SiCl3 adsorbed on Ni-terminated δ-Ni2Si(100) (axes b < a < c) precovered with 13.4 Si per nm², 1.05 nm² cell; r2SCAN+rVV10//rev-vdW-DF2 (remark: the same calculation in rev-vdW-DF2 missed its lab check on clean surfaces; the surface itself rearranges); ΔEf (vs. HCl(g), SiH4(g), H2(g)): -3.85 eV; shift in adsorption energy vs. the clean surface (positive if weaker): 0.38 eV
NiCp2 adsorbed on Ni/Si-terminated NiSi(111) precovered with 7.8 Ni per nm², 1.54 nm² cell; RPBE//rev-vdW-DF2 (remark: the same calculation in rev-vdW-DF2 missed its lab check on clean surfaces; an adsorbate's ring lies on the surface, and has nearly left its metal); Ead (negative = bound): -1.05 eV
one additional B atom incorporated in an amorphous Ta36Si14N50 matrix, in one cell, at the highest saddle of the easiest endless path, with nearby atoms N 1.42, Si 1.94, Si 2.14, Ta 2.51, Ta 2.96 Å away, without zero-point energy; PBEsol on rescaled r2SCAN geometries (remark: not checked against measurements; for H in metallic glasses such barriers are mostly above the measured ones; a learned potential made the glass); Ea,P per atom (α-rhombohedral B as reference): 1.73 eV; activation energy for diffusion Qd: 2.63 eV
partially F-terminated AlN(0001) (three F to every four top Al atoms), surface Al atom (bonded to 3 N, and to F of the adsorbate; 1.8 Å below the adsorbate-free surface's top heavy atom) beside intact adsorbed HF, coverage 1.00 per nm²; r2SCAN ΔSCF on r2SCAN+rVV10 geometries (remark: its lab check passed, but had no case like this; the slab has an unscreened polarization field; partly dissociated, with a bond stretched by over 18%; the slab's own field lowers the top's lines by roughly 0.55 eV against the substrate's; a bond of the surface opens); Al 2p3/2 binding energy shift relative to the substrate peak: 0.42 eV; initial-state component of the Al 2p3/2 binding energy shift with respect to the substrate line: 0.05 eV
clean (11-20) surface of GaN, reaction C3H8(g) → CH(CH3)2* + H* (dissociative adsorption; CH(CH3)2 goes to the Ga atom and H to the N atom) at two bonded surface atoms (bare Ga and bare N), 1.14 nm² cell; r2SCAN+rVV10 (remark: charges from the smooth valence density); Σq_Bader over the gas-derived atoms at the TS: -0.01 e; summed Bader charge of the atoms from the gas phase in the adsorbed-product state: 0.05 e
Si(110) slab with H atoms on the remaining surface sites, band of the Si-H stretch of SiH bonded to three Si (the higher in wavenumber of 2 such; one mode per cell) at the reacting site after the step SiH3CH3(g) → SiH3* + CH3* (at two bonded surface atoms (bare Si and bare Si)), 1.3 nm² cell; r2SCAN+rVV10 (remark: not checked against measurements; the product may have lower forms); integrated IR absorption intensity per cell, polarised along the surface normal: 7.4 km/mol
a Ga vacancy near the interface of SiO2 on the polar faces of GaN, 6.0 Å into the GaN from interface 1, the Ga face, (0001), of GaN against SiO2, at a site bonded to 4 N; HSE06 (remark: one site in one model; this method missed its lab check); vertical transition level relative to the valence band maximum of GaN, q = 0 → -1: 2.00 eV; lattice relaxation energy following the vertical 0 → -1 transition: 0.60 eV; vertical transition level relative to the valence band maximum of GaN, q = -1 → 0: 0.88 eV; lattice relaxation energy following the vertical -1 → 0 transition: 0.52 eV; mass-weighted displacement ΔQ between charge states 0 and -1: 2.2 amu^½ Å
TiSi2 (Fddd), randomly placed Re atoms on Ti sites, 11.9 per 100 lattice sites, or 36% of the Ti sites; PBEsol; minimum Re–Re nearest-neighbor distance: 3.11 Å; closest Re···Ti contact: 3.11 Å; closest Re···Si contact: 2.47 Å; minimum Ti–Ti nearest-neighbor distance: 3.07 Å; closest Ti···Si contact: 2.50 Å; minimum Si–Si nearest-neighbor distance: 2.43 Å
MgZnO2 (space group 26, Pmc2₁) with an Ge concentration of 6.6×10²⁰ cm⁻³ on Mg sites (3.12% of them), ordered alloy, periodic array of neutral dopants, at the undoped r2SCAN lattice, no spin-orbit coupling; LAK on r2SCAN geometries (remark: not checked against measurements; other states lie between the host-like edges); calculated doped-minus-undoped band gap difference using the host-like band edges: 0.237 eV
zircon (ZrSiO4), P_Si-V_Zr pair, charge -3, atom: O with 1 P at 1.50 Å and 1 Zr at 2.10 Å, 1.5 Å from the defect; HSE06 ΔSCF on r2SCAN geometries (remark: such values missed their lab check); ΔBE(O 1s) vs. defect-free bulk: -0.56 eV
bare GaAs(110) slab, recoil ejection of Ga from the surface, kick along the outward normal to the Ga atom, which has 3 Ga-As bonds to the surface and lies 0.66 Å below the highest atom, 1.35 nm² cell at 0 K; r2SCAN+rVV10 on r2SCAN geometries (remark: not checked against measurements); single-point removal energy of neutral Ga with no geometry optimization: 5.96 eV
gas-phase abstraction Rh(C2H4)2(acac) + Cl → Rh(CH3C(O)CHC(CH2)O)(C2H4)2 + HCl, acac: acetylacetonate; r2SCAN-D4//ωB97X-D3(BJ) (remark: the same calculation in ωB97M-V missed its lab check on activation energies; the saddle lies below the separated products; a lower saddle may exist); H(TS) − H(separated reactants) at 298 K on the doublet (S = 1/2) surface: -56.8 kJ/mol
GaSb, point defect Cd_Ga, with the pure elements as reservoirs; HSE06 (remark: an unsure finite-size correction; not checked against measurements); ΔHf (EF = E_VBM + Eg/2): 0.56 eV; favoured charge state with the Fermi energy at the middle of the band gap: -1 e; ΔEf(q = 0) with the Fermi energy at the VBM: 0.89 eV; ΔEf(q = -1) with the Fermi energy at the VBM: 1.00 eV
InP (F-43m, no. 216), substitutional Si on the P site at the P core of a Lomer dislocation, Burgers vector 1/2⟨110⟩, line along ⟨110⟩, glide plane (001), core structure: 5/7 ring, one defect per 16.7 Å of line; r2SCAN (remark: the crystal between the cell's cores is strongly sheared); dNN(Si), bulk, q = -1: 2.53 Å; Löwdin charge of Si in the bulk, charge state -1: -0.29 e
gaseous SnH3Me, name: trihydrido(methyl)tin; binary-encounter-Bethe (BEB) theory on G0W0 levels//ωB97X-D3(BJ) (remark: not checked against measurements); ionization rate constant Kiz for Maxwellian electrons at Te = 2 eV: 2.1e-16 m³/s; ionization rate constant Kiz for Maxwellian electrons at Te = 3 eV: 1.9e-15 m³/s; ionization rate constant Kiz for Maxwellian electrons at Te = 5 eV: 1.3e-14 m³/s; ionization rate constant Kiz for Maxwellian electrons at Te = 10 eV: 6.7e-14 m³/s
conversion of surface-bound WO2Cl2 and Si(CH3)3 into surface-bound WO2Cl and SiCl(CH3)3 on W(110); rev-vdW-DF2 (remark: this method missed its lab check; a pose with a barely broken bond is lower; an earlier saddle may be higher); activation energy relative to the separately adsorbed reactants: 1.71 eV
Ru(0001), with a quarter layer of O in hcp hollows (2×2), C atom (bonded to 4 C; one of 2 alike) of intact adsorbed 2,2,6,6-tetramethyl-3,5-heptanedione (enol), coverage 0.57 per nm²; r2SCAN ΔSCF on r2SCAN+rVV10 geometries (remark: its lab check passed, but had no case like this); C 1s core-level binding energy (CLBE, Fermi-level reference, aligned to one measured peak): 285.54 eV
F adsorbed on clean Ag(111), coverage 27.8 nm⁻², 0.86 nm² cell; r2SCAN+rVV10 (remark: a rebuilt layer, which a real surface needn't reach); back-bond scission count per cell: 82
interstitial H in amorphous In2O3 (in cells of 150 atoms), charge -1, as a hydroxyl whose O is bonded to In at 2.16 Å, In at 2.24 Å, In at 2.27 Å, with the next O 2.27 Å from H; r2SCAN (remark: a learned potential made the glass; this method's wavenumbers just missed their lab check); harmonic O-H stretching frequency: 3632 cm-1; O–H bond distance: 0.966 Å; Bader charge on H: 0.51 e
gas-phase dissociative electron attachment e⁻ + SbCl2(OSiMe3) → SbCl(OSiMe3)⁻ + Cl; CCSD(T)//ωB97X-D3(BJ) (remark: not checked against measurements); thermochemical onset at 0 K: 1.95 eV
Hf0.5Zr0.5O2 in the polar orthorhombic Pca2_1 phase, (011) film at +3% biaxial strain, one quasi-random Hf16Zr16O64 cell, uniform polarization reversal with the polar and spacer layers swapping roles; LDA (remark: the same calculation in r2SCAN+rVV10 missed its lab check; real films switch at far lower fields); Ec,int from the path's maximum slope, forward direction: 14.2 MV/cm; intrinsic switching field from the maximum slope of the energy path, backward: 11.5 MV/cm
PF* dissociation to F* and P* on the Si-terminated Mo5Si3(110) surface; rev-vdW-DF2 (remark: not checked against measurements); reaction energy for separately adsorbed reactants and products: -1.10 eV
F-terminated m-ZrO2(-111) (18.0 F nm⁻²), reaction Zr(NH2)* + 3 F* → Zr vacancy + ZrF3(NH2)(g) at a top Zr atom (originally bonded to 6 F; already out on the surface, 6.4 Å from its lattice site), in a rebuilt form of the surface, 1.33 nm² cell; rev-vdW-DF2//r2SCAN+rVV10 (remark: not checked against measurements; includes a rearrangement of the surface; the surface has many rebuilt forms, and lower ones may exist; the surface is metastable, as it has a lower form); E_des(etch product): 2.06 eV
Mn substituting for Al at the Σ9 (221)[1-10] symmetric tilt grain boundary in CsCl-type NiAl, 4.06 solute atoms per nm²; LDA + Landauer transport (remark: the same calculation in r2SCAN missed its lab check on pure metals' clean boundaries; a lower structure may exist; the functionals differ widely on the added resistance; what a magnetic solute adds depends strongly on the functional; may not be converged); segregation-induced change in GB specific resistance: 0.17 fΩ m²; RA: 1.21 fΩ m²; average reflection probability R: 56.3 %; G/A (Landauer): 0.4665 ×10¹⁵ S/m²
V_O + 2 H near the m-HfO2(001)/a-SiO2 interface, 6.2 Å into the amorphous SiO2 from interface 1; r2SCAN (remark: one site in one model; includes a wider rearrangement of the stack; the passivant doesn't stay bonded at the defect; an unsure charge correction; not checked against measurements); binding energy (positive if bound) relative to 2 free H atoms (Fermi level at the VBM of monoclinic HfO2): 11.33 eV
Pd_3 on TiN(111):F, with F in all sites of the next N layer, unreacted with the surface; r2SCAN+rVV10 (remark: this method missed its lab check; rests on an intact structure that is metastable against reacting with the surface; an idealized termination); energy difference between heaped or upright and flat-lying structures (former minus latter): -0.34 eV
amorphous Ga-Zn oxide (Ga:Zn = 1:1), H atom (of a hydroxyl; nearest O at 0.996 and 1.58 Å; its O has Zn at 2.00 Å (which has 5 O), Zn at 2.03 Å (4 O), Zn at 2.04 Å (3 O)) at interstitial H (charge -1; as a hydroxyl; nearest metals Zn at 2.2 Å, Ga at 2.5 Å, Zn at 2.5 Å, Zn at 2.7 Å and Ga at 3.0 Å); LAK on r2SCAN geometries (remark: such values missed their lab check, which had only other elements; a learned potential made the glass; metals trap two of the electrons); nuclear quadrupole coupling constant C_Q of ²H: 0.200 MHz; electric-field-gradient (EFG) asymmetry η: 0.10
regular Si-Si bond near the SiO2/Si0.75Ge0.25(001) interface with Si0.75Ge0.25 strained to Si, 1.5 Å into the Si0.75Ge0.25 from interface 1, total charge 0, reaction: Si-Si + HF → Si-F + H-Si; HSE06 (remark: one path at one site in one model; more than one step, with one saddle converged; not checked against measurements); activation energy of the forward reaction: 0.19 eV; reverse barrier: 1.83 eV
the reaction SiH3CH3* → CH3* + SiH3* on Ru/Si-terminated CsCl-type RuSi(110) precovered with 6.2 CO per nm², 0.97 nm² cell; RPBE//rev-vdW-DF2 (remark: not checked against measurements; it may split as it lands; the surface itself rearranges); reaction energy for separately adsorbed reactants and products: 0.33 eV
the reaction POF3* → PF2O* + F* on Rh(100); rev-vdW-DF2; length of the breaking P-F bond in the transition state: 2.00 Å; TS imaginary mode frequency with a frozen slab (absolute value): 210 cm-1; net adsorbate charge at the transition state from Bader analysis: -0.87 e; ZPVE correction to the forward barrier height: -0.03 eV
amorphous InGaZn4O7 capped with amorphous Al2O3, Zn on Al's site (charge -1; 5.2 Å into the amorphous Al2O3 from the interface; nearest its centre are Zn at 0.0 Å, O at 1.9 Å and O at 1.9 Å) in a stack; PBEsol on HSE06 geometries (remark: atoms' shifts narrowly missed their lab check; one small model of the interface); initial-state Al 2p core-level shift (CLS) in binding energy due to the defect for a single atom at 3.2 Å from its centre (lower in value of 2 inequivalent sites there): -0.58 eV; defect-induced initial-state Al 2p binding-energy shift for one atom 3.2 Å from the defect center (higher-valued of 2 site types at that distance): -0.49 eV; initial-state shift in the 1s binding energy of one oxygen atom caused by the defect centered 3.3 Å away: -0.35 eV; initial-state shift in the 1s binding energy of one oxygen atom caused by the defect centered 3.4 Å away: -0.30 eV; initial-state shift in the 2p binding energy of one aluminum atom caused by the defect centered 3.4 Å away: -0.32 eV; initial-state shift in the 2p binding energy of one aluminum atom caused by the defect centered 3.5 Å away: -0.32 eV
otherwise H-covered InN(0001), reaction OH* + H* → O* + H2(g) (elimination from an adsorbed fragment; the group's H leaves with the other site's H) at two neighbouring top atoms (In-OH and In-H), H on three top atoms in four, 1.30 nm² cell; rev-vdW-DF2//r2SCAN+rVV10 (remark: not checked against measurements; the surface rearranged as it relaxed); activation energy: 1.24 eV; Eb,rev referenced to the adsorbed products: 0.43 eV